DFT results

With HISS, we obtain for Ta<sub>3</sub>O<sub>7</sub>F (010) in Cmmm, orthorhombic (10.7 Å film) an ionization energy of 7.13 eV.
With HSE12, we obtain for potassium chromium disulfide (10-10) in P-3m1, trigonal (6.2 Å film) an ionization energy of 5.32 eV.
Calculations on a (010) film of Ba3Cu2O5 (about 8 Å thick (on the ordered crystal's own axes), with Sr for the outermost Ba) with HSEsol yield an ionization energy of 4.08 eV.
With HLE17, we obtain for S substituting for Te in a sheet of WTe2 (1 in 24) (remark: doubtful) an ionization energy of 5.92 eV.
Calculations on cerium monosilicide (010) in Pnma, orthorhombic (3.8 Å film) with r2SCAN+SOC yield an ionization energy of 2.92 eV.
With hybrid DFT (HSE06), we obtain for Cs<sub>2</sub>MoOF<sub>5</sub> (100) in I4mm, tetragonal (6.4 Å film) an ionization energy of 5.78 eV.
With DFT (r2SCAN), we obtain for the (110) surface of anatase-type ZrO2 in I41/amd (4.2 Å film) an ionization energy of 5.51 eV.
Calculations on Cs<sub>4</sub>RhO<sub>4</sub> (100) in I4/m, tetragonal (8.6 Å film) with r2SCAN+D3(BJ) (remark: not the ground state) yield an ionization energy of 2.02 eV.
With HISS+SOC, we obtain for the (100) surface of AlHfNbO6 in P42nm (9.3 Å film) an ionization energy of 9.46 eV.
Calculations on the (010) surface of Pb3SnSe4 in C2/m (8.6 Å film) with HISS+SOC yield an ionization energy of 5.03 eV.
With HSEsol, we obtain for CdZnO<sub>2</sub> (010) in Pna2<sub>1</sub>, orthorhombic (3.4 Å film) an ionization energy of 7.12 eV.
Calculations on a thin film exposing the (001) face of Ni<sub>2</sub>PtF<sub>8</sub> (about 8 Å thick (on the ordered crystal's own axes), with Br for the outermost F) with HISS yield an ionization energy of 7.65 eV.
With hybrid DFT (HSE06), we obtain for RbLi₂F₃(100) in #139 (film thickness 3.9 Å) an ionization energy of 8.30 eV.
With N12, we obtain for indium orthotantalate (001) in C2/m, monoclinic (19.9 Å film) an ionization energy of 8.13 eV.
With HSE12, we obtain for the (110) surface of MgTiIrAl in F-43m (4.4 Å film) an ionization energy of 4.39 eV.
With DFT (PBEsol), we obtain for In<sub>2</sub>AlNAs<sub>2</sub> (11-20) in P3m1, trigonal (7.9 Å film) an ionization energy of 5.10 eV.
With optPBE-vdW, we obtain for a sheet of Cu2MoSe4 in I-42m (2 layers) an ionization energy of 5.42 eV.
With hybrid DFT (HSE06), we obtain for the (11-20) surface of BiGaO3 in R-3 (5.2 Å film) an ionization energy of 7.27 eV.
With DFT (PBEsol), we obtain for Sc<sub>2</sub>InAlN<sub>4</sub> (110) in P4mm, tetragonal (4.5 Å film) an ionization energy of 4.04 eV.
With TASK, we obtain for YAgSe<sub>2</sub> (100) in P-42<sub>1</sub>m, tetragonal (16.6 Å film) an ionization energy of 6.02 eV.
With DFT (LDA), we obtain for Hg<sub>4</sub>ZnSe<sub>2</sub>Te<sub>3</sub> (11-20) in R3m, rhombohedral (6.6 Å film) an ionization energy of 5.27 eV.
Calculations on LaO<sub>2</sub> (010) in Amm2, orthorhombic (5.6 Å film) with DFT (r2SCAN) yield an ionization energy of 5.01 eV.
With DFT (LDA), we obtain for a (110) film of Cs2Ga2As2O (about 8 Å thick (on the ordered crystal's own axes), with K for the outermost Cs) an ionization energy of 3.68 eV.
Calculations on RbKS (001) in Pnma, orthorhombic (9.4 Å film) with DFT (LDA) yield an ionization energy of 2.75 eV.